Computed values

## cubic ZnS (F-43m) with Br/(Br+S) = 3.12% (8.0×10²⁰ cm⁻³), neutral dopants on a regular lattice, r2SCAN cell of the dopant-free crystal, SOC off
HSE06 on r2SCAN geometries results
remark: this method missed its lab check; the sampled k-points may miss some valleys
optical effective mass of the electrons: 0.422 m_e
unscreened plasma energy: 1.61 eV

## Zn2SnO4 (P4122) with Ti on 6.25% of the Zn sites (1.5×10²¹ cm⁻³), periodic array of neutral dopants, site beside 6 O, at the undoped r2SCAN lattice, site symmetry 2, no spin-orbit coupling
TASK on r2SCAN geometries results
remark: the same calculation in HSE06 missed its lab check; the mass is rough, as the band is strongly mixed
optical effective mass of the electrons: 0.560 m_e
unscreened plasma energy: 1.95 eV